Calculated properties

| compound | case | method | formation enthalpy [eV/atom] |
|---|---|---|---|
| ReW2S3Se3 | 2D sheet | PBEsol | -0.6 |